DFT results

normal spinel MgAl2O4, H_{O} | DD-RSH-CAM (remark: this charge state isn't settled) | nearest-neighbour H–Mg distance, charge state +1 1.95 angstrom | displacement of H from the lattice site in charge state +1 0.11 angstrom | nearest-neighbour H–Al distance, charge state -1 1.77 angstrom | displacement of H from the lattice site in charge state -1 1.35 angstrom
WSi2 (I4/mmm, No. 139), Pt_{i} | r²SCAN | q_Bader(Pt) -3.07 e | local magnetic moment on Pt 0.0 μ_B | relaxation volume 27.9 Å^3 | minimum Pt-Si distance 2.19 angstrom | minimum Pt-W distance 2.67 angstrom
an O vacancy with added 2 F near the interface of amorphous SiO2 on amorphous InGaZnO4, 1.2 Å into the amorphous InGaZnO4 from interface 2 | r²SCAN (remark: one site in one model; shallow levels aren't counted) | charge state stable throughout the band gap of amorphous InGaZnO4 0.00 e
monoclinic P21/c phase of ZrO2 with 3.12% of the O atoms removed for charge compensation and 12.5% of the cations replaced by Y, layer by layer, in adjacent cation planes normal to the b axis of the ferroelectric phase, Zr28Y4O62 supercell, zero stress | r²SCAN | mean static dielectric constant at fixed strain 19.7 | mean optical dielectric constant 4.69 | smallest principal value of ε_r^S (static) 17.0 | intermediate principal value of the clamped static dielectric tensor 20.8 | largest eigenvalue of the static dielectric tensor at fixed strain 21.3
the gas-phase reaction ReBr → Re + Br | ωB97M-V//PBE0-D3(BJ) (remark: a ground state's spin is unsure) | reaction enthalpy for bond cleavage at 298 K 232.9 kJ/mol | Gibbs energy change on reaction at 298 K and 1 bar 206 kJ/mol | Gibbs energy change on reaction at 500 K and 1 bar 188 kJ/mol | Gibbs energy change on reaction at 700 K and 1 bar 170 kJ/mol
amorphous SiO2 with 4.1 OH per nm², butanethiol adsorbed, 1.45 nm² cell, gas at 10 Pa | transition-state theory on r2SCAN+rVV10 (remark: not checked against measurements; one patch of a glass that a learned potential made; the slab has a lower form) | log10 of the equilibrium fractional coverage by the intact molecule at 250 °C, ignoring reactions -5.1
surface decomposition of SiH3Cl* to SiH2Cl* + H* on the Si termination of tetragonal-phase MoSi2(112) | RPBE//rev-vdW-DF2 (remark: the reactant is unbound in this method, so this means little) | forward barrier E_a,fwd, referenced to the adsorbed reactant 0.34 eV
4H-SiC (P6_3mc, No. 186), Pt diffusing interstitially, path: the lowest for long-range travel within one plane, charge +2 | GGA-PBEsol (remark: a rival form or path lies close; not checked against measurements) | ΔP_min, lowest principal value of the transition-state elastic dipole tensor less the orientational average of the ground-state one (P > 0 for expansion) -11.0 eV | middle principal value of the elastic dipole difference between the transition state and the orientational average of the ground state, positive for expansion 2.6 eV | highest principal value of the activation elastic dipole tensor (saddle point minus orientation-averaged ground state, positive for expansion) 7.6 eV
gaseous WOCl2, 10 Pa in 100 Pa of N2 | unimolecular rate theory on PBE0-D3(BJ) (remark: the same calculation in ωB97M-V missed its lab check on main-group rates; a ground state's spin is unsure) | log10 of the upper limit to the total single-step unimolecular decomposition rate in s⁻¹ at 100 °C -48.4 | log10 of the upper limit to the total single-step unimolecular decomposition rate in s⁻¹ at 200 °C -35.5 | log10 of the upper limit to the total single-step unimolecular decomposition rate in s⁻¹ at 300 °C -27.1 | log10 of the upper limit to the total single-step unimolecular decomposition rate in s⁻¹ at 400 °C -21.3
InGaZnO4 in the amorphous phase, 96 O atoms, no defects, quench #6 | HSE06 on r2SCAN geometries (remark: such values missed their lab check; a learned potential made the glass) | average absolute nuclear quadrupole coupling constant C_Q of ¹⁷O across all sites 3.41 MHz | mean absolute ¹⁷O quadrupolar coupling constant C_Q over the 34 sites coordinated by 3 metal atoms 4.84 MHz | mean absolute ¹⁷O quadrupolar coupling constant C_Q over the 59 sites coordinated by 4 metal atoms 2.67 MHz | mean absolute ¹⁷O quadrupolar coupling constant C_Q over the 3 sites coordinated by 5 metal atoms 1.80 MHz
Al/V co-substituted anatase TiO2 with 1 Al and 1 V on the Ti sublattice per 16 f.u., fully optimized lattice, most stable atomic arrangement found | HSE06 on r2SCAN+rVV10 geometries (remark: the same calculation in r2SCAN+rVV10 missed its lab check; these methods wrongly put other TiO2 phases below rutile) | energy relative to rutile -64.0 meV per formula unit
elementary step OSiO* → SiO* + O* on the Si-terminated (011) surface of IrSi (axes b < a < c) | rev-vdW-DF2 (remark: not checked against measurements) | Δ_rE for separately adsorbed species 1.22 eV